Within LAK on r2SCAN geometries, an O atom (bonded to 2 Ga and 2 Zn at 1.93 to 2.13 Å) in amorphous-phase InGaZnO4 (pristine structure from quench run 4) (remark: such values missed their lab check; a learned potential made the glass) is found to have a C_Q(¹⁷O) of 2.81 MHz.
An O atom (bonded to 2 In and 2 Ga; 2.97 Å from the defect) at an O vacancy holding two H (charge +2; as one H on metal and a hydroxyl; the missing O was bonded to 4 Ga; nearest metals Ga at 1.8 Å, Ga at 2.0 Å, Ga at 2.2 Å, Ga at 2.2 Å and Ga at 3.3 Å) in amorphous oxide of In and Ga in the atomic ratio 1:2 was studied in r²SCAN (remark: such values missed their lab check; a learned potential made the glass), where its C_Q(¹⁷O) equals -1.77 MHz and its ηQ equals 0.62.
An O atom (bonded to 2 In and 2 Zn at 1.97 to 2.26 Å) in In-Ga-Zn oxide (amorphous, 1:3:2 metal atomic ratio) (pristine structure from quench run 7) was studied in r²SCAN (remark: such values missed their lab check; a learned potential made the glass; the sign means little, as η is near 1), where its C_Q(¹⁷O) equals 1.41 MHz and its ηQ equals 0.95.
An O atom (bonded to 3 In and 1 Ga; 3.33 Å from the defect) at interstitial H (charge -1; as a hydroxyl; nearest metals In at 2.6 Å, Ga at 2.6 Å, In at 2.6 Å, Ga at 2.9 Å and Ga at 3.3 Å) in In-Ga-Zn oxide (amorphous, 1:2:1 metal atomic ratio) was studied in r²SCAN (remark: such values missed their lab check; a learned potential made the glass; metals trap two of the electrons, and in HSE06 such forms are almost never as stable as charge +1; includes a lasting rearrangement of the glass), where its C_Q(¹⁷O) equals 3.88 MHz and its ηQ equals 0.82.
An O atom (bonded to 1 In, 1 Ga and 1 Zn at 1.85 to 2.08 Å) (the lower in coupling of 2 such) in In-Ga-Zn oxide (amorphous, 3:1:2 metal atomic ratio) (pristine structure from quench run 6) was studied in LAK on r2SCAN geometries (remark: such values missed their lab check; a learned potential made the glass), where its C_Q(¹⁷O) equals 3.64 MHz.
An O atom (bonded to 3 In and 1 Zn; 2.90 Å from the defect) at an O vacancy holding one H (charge +1; as H on metal; the missing O was bonded to 1 In, 1 Ga and 2 Zn; nearest metals Zn at 1.8 Å, Zn at 2.1 Å, In at 2.5 Å, Ga at 2.9 Å and Zn at 3.4 Å) in In-Ga-Zn oxide (amorphous, 4:2:3 metal atomic ratio) was studied in HSE06 on r2SCAN geometries (remark: such values missed their lab check; a learned potential made the glass), where its C_Q(¹⁷O) equals 3.26 MHz.
Within LAK on r2SCAN geometries, an O atom (bonded to 4 Zn; 3.57 Å from the defect) (the higher in coupling of 2 such) at an O vacancy (charge 0; the missing O was bonded to 4 Zn; nearest metals Zn at 1.5 Å, Zn at 1.7 Å, Zn at 2.0 Å, Zn at 2.1 Å and Zn at 2.8 Å) in amorphous oxide of Ga and Zn in the atomic ratio 1:5 (remark: such values missed their lab check; a learned potential made the glass) is found to have a C_Q(¹⁷O) of 0.70 MHz.
An O atom (bonded to 4 In; 2.66 Å from the defect) at an O vacancy holding one H (charge -1; as H on metal; the missing O was bonded to 3 In; nearest metals In at 1.8 Å, In at 1.9 Å, In at 2.1 Å, Ga at 3.5 Å and In at 3.7 Å) in amorphous In-Ga-Zn oxide (In:Ga:Zn = 3:1:1) was studied in HSE06 on r2SCAN geometries (remark: such values missed their lab check; a learned potential made the glass; it may ionize in a larger cell; metals trap two of the electrons, and in HSE06 such forms are almost never as stable as charge +1), where its C_Q(¹⁷O) equals -3.52 MHz.
Within r²SCAN, an O atom (bonded to 2 In and 1 Ga at 1.87 to 2.21 Å) in amorphous oxide of In and Ga in the atomic ratio 1:1 (pristine structure from quench run 1) (remark: such values missed their lab check; a learned potential made the glass) is found to have a C_Q(¹⁷O) of 3.82 MHz and a ηQ of 0.24.